When the reaction S-S + H2O → S-OH + H-S of one molecule with one S-S bond in GeS₂ (amorphous) (at one typical 2.06 Å bond, attacked S bonded to 1 S and 1 Ge, leaving S bonded to 1 S and 1 Ge at 102° to the bond) is calculated with r2SCAN+rVV10 (remark: a learned potential made the glass), the ΔZPE of the pre-reaction complex (vs. free molecule + bare glass) is 0.07 eV and the ΔZPE of reaction (vs. free molecule + bare glass) is 0.02 eV.
We ran r2SCAN+rVV10 on the reaction Nb-O + NH3 → Nb-NH2 + H-O of one molecule with one Nb-O bond in Nb₂O₅ (amorphous) (at a typical Nb–O–Nb linkage of 110°, breaking bond 2.05 Å, target Nb bonded to 7 O, leaving O to 2 Nb) (remark: a learned potential made the glass; other bonds change too) and found that its ΔZPE of the pre-reaction complex (vs. free molecule + bare glass) is 0.14 eV.
We ran r2SCAN+rVV10 on the reaction Si-H + HCl → Si-Cl + H2 of one molecule with one Si-H bond in silicon-rich amorphous SiN:H network in which H makes up 13% of the atoms (Si₅₂N₅₆H₁₆ cell) (attack at Si bearing 1 H and 3 N, leaving H attached to 1 Si, at one 1.48 Å bond selected for a low-energy TS) (remark: the glass is a bond-switching model) and found that its ΔZPE of the pre-reaction complex (vs. free molecule + bare glass) is 0.05 eV, its zero-point energy correction to the transition-state energy relative to the free gas and the empty glass is 0.02 eV and its change in zero-point energy on reaction, from the free gas and the empty glass to the reacted glass and the free by-product is -0.11 eV.
We ran r2SCAN+rVV10 on the reaction C-C + HBr → C-Br + H-C of one molecule with one C-C bond in hydrogenated amorphous carbon (a-C:H) with 36% H (modelled as C96H54) (at one 1.57 Å bond picked as typical, with the attacked C bonded to 1 H and 3 C, and the leaving C to 4 C at angles of 98°, 104° and 121° to the bond) (remark: the glass is a bond-switching model) and found that its ΔZPE of the pre-reaction complex (vs. free molecule + bare glass) is 0.05 eV.
When the reaction Zn-O + NH3 → Zn-NH2 + H-O of one molecule with one Zn-O bond in amorphous ZnSnO3 (at one 2.09 Å bond picked as typical, with the attacked Zn bonded to 4 O, and the leaving O to 2 Sn and 1 Zn at angles of 95° and 140° to the bond) is calculated with r2SCAN+rVV10 (remark: a learned potential made the glass; other bonds change too), the ΔZPE of the pre-reaction complex (vs. free molecule + bare glass) is 0.18 eV, the zero-point energy correction to the transition-state energy relative to the free gas and the empty glass is 0.02 eV and the ΔZPE of reaction (vs. free molecule + bare glass) is 0.14 eV.
We ran r2SCAN+rVV10 on the reaction Si-CH3 + CH3OH → Si-OCH3 + CH4 of one molecule with one Si-CH3 bond in non-crystalline SiC hydrogenated to 42 at.% H (cell formula Si₄₀C₄₄H₆₀) (attack at Si in 4-fold C coordination, breaking a typical 1.88 Å bond to C, which has 3 H and 1 Si nearest neighbors and bond angles of 106°, 108° and 120° with that bond) (remark: the glass is a bond-switching model) and found that its ΔZPE of the pre-reaction complex (vs. free molecule + bare glass) is 0.11 eV, its zero-point energy correction to the transition-state energy relative to the free gas and the empty glass is -0.04 eV and its change in zero-point energy on reaction, from the free gas and the empty glass to the reacted glass and the free by-product is -0.01 eV.
When the reaction Na-O + NH3 → Na-NH2 + H-O of one molecule with one Na-O bond in Na₂Si₂O₅ (amorphous) (at one 2.27 Å bond chosen for a low-lying TS, where the attacked Na has 4 O neighbors and the leaving O has 1 Si and 3 Na, at 88°, 120° and 139° to the bond) is calculated with r2SCAN+rVV10 (remark: a learned potential made the glass; other bonds change too; includes a lasting rearrangement of the glass), the ΔZPE of the pre-reaction complex (vs. free molecule + bare glass) is 0.12 eV and the ΔZPE of reaction (vs. free molecule + bare glass) is 0.06 eV.
We ran r2SCAN+rVV10 on the reaction Ga-O + H2 → Ga-H + H-O of one molecule with one Ga-O bond in Ga₂O₃ (amorphous) (for one representative 1.87 Å Ga–O bond, attacked Ga coordinated by 4 O, leaving O by 3 Ga, at 111° and 121° to the breaking bond) (remark: a learned potential made the glass; other bonds change too) and found that its ΔZPE of the pre-reaction complex (vs. free molecule + bare glass) is 0.21 eV.
When the reaction Ge-Ge + CH3OH → Ge-OCH3 + H-Ge of one molecule with one Ge-Ge bond in GeSe (amorphous) (scission of a representative 2.47 Å Ge–Ge bond, attacked end attached to 2 Se and 2 Ge, leaving end to 2 Se and 2 Ge at 91°, 102° and 151° relative to the scissile bond) is calculated with r2SCAN+rVV10 (remark: a learned potential made the glass), the ΔZPE of the pre-reaction complex (vs. free molecule + bare glass) is 0.04 eV and the zero-point energy correction to the transition-state energy relative to the free gas and the empty glass is -0.11 eV.